Computed values

Calculations on Al(CH₂CHCH₂)Cl₂ on Al-terminated NiAl(100) with rev-vdW-DF2 (remark: this method missed its lab check) yield an adsorption energy (negative values indicate binding) of -3.30 eV and a formation energy relative to Al(s), CH₄(g), HCl(g) and H₂(g) of -2.05 eV.
Calculations on Rh(cyclo[C(CHCH₃)CHCHCHCH]) on the Rh(100) surface with RPBE//rev-vdW-DF2 (remark: the same calculation in rev-vdW-DF2 missed its lab check; an adsorbate's ring lies on the surface, and has nearly left its metal) yield a ΔE_f (vs. Rh(s), CH₄(g), H₂(g)) of 7.74 eV.
With r²SCAN, we obtain for an O atom (bonded to 2 In and 2 Ga; 3.08 Å from the defect) at interstitial H (charge -1; as H on metal; nearest metals In at 1.7 Å, In at 2.3 Å, Ga at 3.0 Å, In at 3.1 Å and Ga at 3.1 Å) in amorphous In-Ga mixed oxide with a molar In-to-Ga ratio of 1:2 (remark: such values missed their lab check; a learned potential made the glass; usually not the lowest form at this charge) an electric quadrupole coupling constant C_Q of the O-17 nucleus of -3.36 MHz and an EFG asymmetry parameter η of 0.59.
With r²SCAN, we obtain for a substitutional erbium impurity at the gallium site (Er_Ga) in ordered Ga₀.₇₅Al₀.₂₅P (space group P4̄3m, no. 215) (an ordered alloy) a net atomic charge of Er from Bader analysis, defect charge state 0 of 1.74 e.